SrCaPb2Te4 in P2/m, neutral Te vacancy (next to 1 Ca, 3 Pb and 2 Sr), 32-atom cell, from the pure elements / DFT-r2SCAN / ΔEf: 3.16 eV